According to r2SCAN shifted to the HSE06 gap, CsCeF5 (space group P21/c) has a refractive index in the long-wavelength limit of 1.64, a high-frequency dielectric constant of 2.70, a refractive index at a wavelength of 589 nm of 1.67, an optical anisotropy Δn in the long-wavelength limit of 0.070, a double refraction for 589 nm light of 0.077 and a reciprocal dispersive power of 29.
At the r2SCAN level, SmIrIn (space group P-62m) shows a wavelength at the reflectance minimum of 580 nm and a reflectivity at the dip wavelength of 47 %.
At the r2SCAN level, orthorhombic IrPTe (space group Pca2_1) shows a shear modulus of 111 GPa, an E-modulus of 272 GPa, a Poisson's ratio σ of 0.22, a mass density of 10.4 g cm⁻³, a bulk modulus B of 164 GPa and a universal anisotropy index (5G_V/G_R + K_V/K_R − 6) of 0.21.
According to r2SCAN, tetragonal Ti3TcZn2 (space group P4/mmm) has an unscreened Drude plasma frequency ħω_p of 2.88 eV, a lowest volume plasmon energy E_p of 15.38 eV, a solar absorptance of an opaque sample of 46 %, a VLT (10 nm film) of 17 % and a mean imaginary part of the interband dielectric function from 800 to 2500 nm of 27.
According to r2SCAN, orthorhombic Zr3CoIr2Ga2Al (space group Amm2) has a mean net atomic charge of Zr from Bader analysis of 1.64 e, a mean net atomic charge of Co from Bader analysis of -1.49 e, a mean net atomic charge of Ir from Bader analysis of -2.26 e, a mean net atomic charge of Ga from Bader analysis of -0.17 e and a mean net atomic charge of Al from Bader analysis of 1.41 e.
According to r2SCAN, rhombohedral CeIrH6 (space group R-3m) has a mean net atomic charge of Ce from Bader analysis of 2.00 e, a mean net atomic charge of Ir from Bader analysis of 0.01 e and a mean net atomic charge of H from Bader analysis of -0.33 e.
According to r2SCAN, monoclinic HfTi2Ni2Pd2As4 (space group Pm) has a computed energy gap including spin-orbit interaction of 0.00 eV.
At the HSE06 level, ZnMn4O8 (space group R-3m) shows a max. abs. magnetic moment per Mn atom (within atomic spheres) of 4.17 μ_B.
At the r2SCAN+rVV10 level, triclinic C28H20CuN6O8S2 (space group P-1) shows a fully spin-polarised energy range at the top of the valence band of 0.03 eV and an onset of opposite-spin states above the bottom of the conduction band of 0.01 eV.
According to r2SCAN, trigonal CaZn2F6 (space group P-31m) has a mean Bader atomic volume of calcium of 12.1 Å^3, a mean Bader atomic volume of zinc of 8.5 Å^3 and a mean Bader atomic volume of fluorine of 14.6 Å^3.
According to r2SCAN, monoclinic Hf2Fe2Ge2C (space group C2/m) has a DOS at the Fermi level (SOC included) of 0.27 per eV per atom.
At the r2SCAN level, Ca2IrPd3Sn4 (space group P-4m2) shows a mean net atomic charge of Ca from Bader analysis of 1.45 e, a mean net atomic charge of Ir from Bader analysis of -1.10 e, a mean net atomic charge of Pd from Bader analysis of -0.91 e and a mean net atomic charge of Sn from Bader analysis of 0.23 e.